Simulation summary

formula & space group & case & theory & density of states within about 0.2 eV of the Fermi level [states/eV per atom] \\
\hline
YAsTe & P4/nmm, tetragonal & P = 1.5 GPa & GGA-PBEsol & 0.347 \\
Sr₂CuAl & R3m, rhombohedral & - & LDA & 0.994 \\